Simulation summary

B3P2As [No. 25], Be substitutional on B (site 2 of 4), substitution level 1/12 by GGA-PBEsol → energy of substitution 1.01 eV
VMoWSe6 [No. 8], 2D sheet, 1-layer-thick film by r²SCAN → E_vac − E_VBM 5.51 eV
Ca2Mg9La [C2/m], Cu substituting for Mg (site 3 of 3), 1 in 27 by HSE → electronic density of states near the Fermi level (within about 0.4 eV) 0.538 states/eV per atom
MgZn2HgSTe3 [Pm] by HSE → orientationally averaged effective hole mass (harmonic average) 0.268 m₀, energy relative to the composition-weighted average of MgZn3STe3 and MgHg3STe3 in their Pm forms -6.013 meV/atom
NiTi2ZrSi4 [No. 6], neutral vacancy on the Ni sublattice, supercell of 32 atoms by GGA-PBEsol → electronic density of states near the Fermi level (within about 0.4 eV) 0.555 states/eV per atom
Ru3Ti5 [No. 123], (110) surface plane, 10.8 Å thick layer by GGA-PBEsol → electronic density of states near the Fermi level (within about 0.2 eV) 0.729 states/eV per atom
Hg3SSe2 [No. 8], In substitutional on Hg (next to 1 S and 3 Se), substitution level 1/18 by r²SCAN → energy of substitution -0.74 eV
Zn2HgSSe2 [No. 8] by PET-MAD-S 1.6 (machine-learned potential) → lowest optical phonon frequency at Γ (imaginary shown as negative) 34.76 1/cm
In3PtBa [No. 129] by HSE12s (remark: doubtful) → electronic density of states near the Fermi level (within about 0.2 eV) 0.490 states/eV per atom
Mn3Cs2Se4 [No. 72], Fe substitutional on Mn (site 1 of 2), substitution level 1/12 by HSE (remark: not the ground state) → computed width of the largest electronic gap close to E_F 2.314 eV, computed occupied-unoccupied gap 2.314 eV, net spin magnetic moment per cell 59 μ_B, largest local spin magnetic moment μ_spin 4.591 μ_B
NaGeP [No. 186], (11-20) surface plane, 10.9 Å thick layer by BEEF-vdW → computed lowest direct band-gap energy E_dir 0.646 eV
majindeite (Mo3Mg2O8), Sn substitutional on Mg (6-fold site), substitution level 1/4 by optB86b-vdW (remark: doubtful: it includes the strain energy of another functional's geometry) → energy of substitution 3.78 eV
InSrB2O6 [No. 148], neutral vacancy on the Sr sublattice, supercell of 40 atoms by r²SCAN (remark: doubtful: the average over energy may be far from the value at the Fermi level itself, and can even change the other way) → electronic density of states near the Fermi level (within about 0.4 eV) 0.524 states/eV per atom
MgCuP [P63mc] by HSE → heat of formation -0.48 eV/atom
Zn3S2Te [No. 156], (11-20) surface plane, 7.9 Å thick layer by HISS → E_vac − E_VBM 6.31 eV
CdNiF6 [No. 148], neutral Cd antisite on the Ni site, supercell of 32 atoms by EV93 → computed width of the largest electronic gap close to E_F 1.172 eV, computed occupied-unoccupied gap 0.203 eV
VZrHfSe6 [No. 146] by DFT-LDA → heat of formation -1.13 eV/atom
Cr2Ti3Hf2N7 [R3m], C substituting for N (site 2 of 7), 14.3% C by HSE → net spin magnetic moment per cell 4.853 μ_B, largest local spin magnetic moment μ_spin 2.456 μ_B
Hf3PTe3 [No. 11], I substitutional on Te (4-fold site), substitution level 1/12 by r2SCAN+D3(BJ)-ATM+SOC (remark: doubtful: it includes the strain energy of another functional's geometry) → energy of substitution 0.18 eV
La2CrAl3 [P63/mmc], (10-10) surface, 9.9 Å film by r²SCAN → mean nearest-neighbour distance 2.928 angstrom, distance between the top and bottom atomic planes of the slab 8.556 angstrom, separation of the closest pair of atoms 2.743 angstrom
Sr4Pd6Zn2Al7Ga [I-42m] by r²SCAN → volume 20.2 Å3/atom
ThCs2H2S4 [No. 2], P substitutional on S (next to 2 Th), substitution level 1/16 by GGA-PBEsol → net spin magnetic moment per cell 1 μ_B, largest local spin magnetic moment μ_spin 0.492 μ_B
silver(I) arsenate [No. 218], Al substitutional on Ag, 8.33% Al substitution by optB88-vdW → electronic density of states near the Fermi level (within about 0.4 eV) 0.059 states/eV per atom
VHf3C2As2 [No. 156], neutral vacancy on the Hf sublattice (site 1 of 3), supercell of 32 atoms by PBEsol+DMFT → largest screened d-shell local moment in the paramagnetic phase 0.423 μ_B, max. d-shell μ_inst 1.833 μ_B